Calculated properties

Crystal & Space group & observed & Functional & Static permittivity \\
\hline
hexagonal F$_3$HgRb & P6$_3$/mmc & - & DFT (r2SCAN) & 6.7 \\
triclinic NNaO & P-1 & - & DFT (r2SCAN) & 6.5 \\
hexagonal F$_6$GeRb$_2$ & P6$_3$mc & - & DFT (r2SCAN) & 5.5 \\
cubic BiF$_6$Kr$_2$Sc & Fm-3m & - & DFT (r2SCAN) & 16.7 \\
CsYZnSe3 & Cmcm & - & r2SCAN+rVV10 & 10.3 \\
rhombohedral Al$_3$C$_3$Sc & R3m & - & DFT (r2SCAN) & 21.3 \\
trigonal F$_6$SnTl$_2$ & P-3m1 & - & DFT (r2SCAN) & 21.5 \\
Cs$_{2}$LiAlCl$_{6}$ & Fm$\bar{3}$m & - & r2SCAN+rVV10 & 13.8 \\
trigonal CaMg$_2$Sb$_2$ & P-3m1 & - & r2SCAN+rVV10 & 14.6 \\
alpha-O$_2$Pt & P-3m1 & - & r2SCAN+rVV10 & 10.3 \\
SnICl & P21/m & - & r2SCAN+rVV10 & 39.2 \\
monoclinic O$_6$ScSr$_2$V & C2/m & - & DFT (r2SCAN) & 150.7 \\
tetragonal Cl$_4$Na$_2$Pd & P4/mmm & - & r2SCAN+rVV10 & 7.0 \\
orthorhombic ScTe$_6$Tm$_3$ & Fdd2 & - & DFT (r2SCAN) & 18.2 \\
orthorhombic AuKSe & Cmcm & - & hybrid DFT (HSE06) & 11.0 \\
rhombohedral B$_2$K$_2$O$_6$Ti & R-3m & - & hybrid DFT (HSE06) & 12.4 \\
rhombohedral BiSe$_2$Tl & R-3m & - & DFT (r2SCAN) & 98.2 \\
cubic perovskite CsF$_3$Sr & - & - & DFT (r2SCAN) & 23.5 \\
rhombohedral LiN$_2$Pa & R-3m & - & DFT (r2SCAN) & 29.0 \\
calcite-type BO$_3$Sc & - & - & DFT (r2SCAN) & 13.1 \\
rhombohedral BGeNaO$_4$ & R3c & - & r2SCAN+rVV10 & 6.4 \\
LaCuOS & P4/nmm & - & r2SCAN+rVV10 & 19.4 \\
orthorhombic CClNPbS & Pnma & - & r2SCAN+rVV10 & 24.4 \\
trigonal Al$_3$AsO$_6$ & P-3 & - & r2SCAN+D4 & 7.8 \\
rhombohedral BaO$_6$SrTi$_2$ & R3m & Ba0.5Sr0.5TiO3 (alloy, Pm-3m): static permittivity 1994 (ceramic, 298 K, at 100 MHz) & DFT (r2SCAN) & 74.9 \\
scheelite-type LuVO4 & I41/a & - & DFT (PBEsol) & 16.9 \\
trigonal La$_4$O$_{15}$SrTi$_4$ & P-3c1 & static permittivity 43.7 (ceramic, microwave frequency) & DFT (PBEsol) & 72.4 \\
monoclinic AuNaO$_2$ & C2/m & - & hybrid DFT (HSE06) & 7.9 \\
triclinic O$_7$P$_4$ & P1 & - & hybrid DFT (HSE06) & 4.6 \\
KNaTe2 & P63/mmc & - & r2SCAN+rVV10 & 7.0 \\
SiP2O7 & P63/m & - & DFT (r2SCAN) & 5.8 \\
Rb3GaO3 & C2/m & - & hybrid DFT (HSE06) & 10.0 \\